Computed values

Task: estimate the vdW-DF3-opt2 result for a neutral La vacancy (V_La) in CsCl-type TlLa (La-rich environment, 32 atoms per supercell) (remark: doubtful: it includes the strain energy of another functional's geometry).
Answer: formation energy 1.7 eV

Task: estimate the LDA result for RhIn2 (Fm-3m).
Answer: computed band gap 0.0 eV

Task: estimate the r²SCAN result for a neutral H interstitial in SrSnP2O8 (P-3) (36-atom cell).
Answer: largest shift of a host atom 0.679 Å

Q: What does GGA-PBEsol give for Si substituting for C (Si_C) (next to 6 Zr) in trigonal Zr3YC2S2 (P3m1, No. 156) (substitution level 1/8)?
A: The density of states within about 0.4 eV of the Fermi level is 0.318 states/eV per atom.